MEAM (force field) run on hcp iridium, -2% biaxial strain in the (0001) plane finished: E_strain = 32.53 meV/atom, average of the two in-plane principal stresses (tension taken as positive) = -19.40 GPa
DFT (PBEsol) run on In3GaP4 (indium gallium phosphide) in No. 38, +3.38% shear strain between [100] and [010] finished: E_strain = 2.041 meV/atom, shear stress σs = 0.805 GPa
SevenNet-l3i5 (machine-learned potential) run on Ba3Ti2SnO9 in P4/mmm, +0.8% biaxial strain in the (100) plane finished: E_strain = 1.596 meV/atom, average of the two in-plane principal stresses (tension taken as positive) = 2.308 GPa
MACE-MPA-0 (machine-learned potential) run on Pt3GeSi in No. 63, -1% biaxial strain in the (001) plane finished: E_strain = 2.138 meV/atom, average of the two in-plane principal stresses (tension taken as positive) = -2.171 GPa
PET-MAD-S 1.6 (machine-learned potential) run on HfTi3Si4 (hafnium titanium silicide) in No. 31, -1.5% biaxial strain in the (001) plane finished: E_strain = 6.742 meV/atom, average of the two in-plane principal stresses (tension taken as positive) = -4.813 GPa
PBE+D3(BJ) run on InTaAs2Cl2 in Pm, -0.8% biaxial strain in the (001) plane finished: E_strain = 0.699 meV/atom, average of the two in-plane principal stresses (tension taken as positive) = -0.471 GPa
PET-OMAD-S+D3(BJ) (machine-learned potential) run on 4H-silicon carbide, -1.5% biaxial strain in the (0001) plane finished: E_strain = 8.686 meV/atom, average of the two in-plane principal stresses (tension taken as positive) = -9.325 GPa
DFT (PBE) run on tetragonal barium titanate in No. 99, +2% biaxial strain in the (001) plane finished: E_strain = 7.664 meV/atom, average of the two in-plane principal stresses (tension taken as positive) = 4.602 GPa
SevenNet-0+D3(BJ) (machine-learned potential) run on B2 rubidium chloride, +3% biaxial strain in the (111) plane, other dimensions held finished: E_strain = 7.003 meV/atom, average of the two in-plane principal stresses (tension taken as positive) = 1.119 GPa
SevenNet-0 (machine-learned potential) run on Mg2ZnO3 (magnesium zinc oxide) in No. 164, +3% uniaxial strain along [0001], other dimensions held finished: E_strain = 7.630 meV/atom, longitudinal stress in uniaxial tension (+) or compression (−) = 8.349 GPa
PET-OMat-S (machine-learned potential) run on NaSr2LaTi4O12 in P-42m, +1.6% biaxial strain in the (001) plane, other dimensions held finished: E_strain = 6.918 meV/atom, average of the two in-plane principal stresses (tension taken as positive) = 5.556 GPa
DFT (PBE) run on lanthanum lutetium oxide (LaLuO3) in No. 12, +1.5% uniaxial strain along [010] finished: E_strain = 0.852 meV/atom, longitudinal stress in uniaxial tension (+) or compression (−) = 1.367 GPa